{"compound": "PtNi3Si5", "space_group": "P3m1", "method": "mBEEF", "average DOS within approximately ±0.4 eV of the Fermi level [states/eV per atom]": 0.283}
{"compound": "rhombohedral Sb", "space_group": "R-3m", "method": "optB88-vdW", "average DOS within approximately ±0.4 eV of the Fermi level [states/eV per atom]": 0.157}
{"compound": "Y6CoSn2", "space_group": "P31m", "system": "Al-on-Sn substitution, 1 in 6", "method": "HSE12s", "average DOS within approximately ±0.4 eV of the Fermi level [states/eV per atom]": 0.885}
{"compound": "Zr2Ti2GeSi", "space_group": "P4mm", "system": "neutral Ti-on-Zr antisite defect (next to 1 Ge and 4 Si), 24-atom cell", "method": "HSEsol", "average DOS within approximately ±0.4 eV of the Fermi level [states/eV per atom]": 0.640}